Simulation summary

tetragonal BaSr3Mg4 in P4/mmm / r2SCAN / 450 nm reflectance: 56 % / 550 nm reflectance: 60 % / 633 nm reflectance: 53 % / 650 nm reflectance: 52 %
orthorhombic Am(BH4)2 in Fdd2 / HSE06 / computed direct gap E_g^dir: 1.83 eV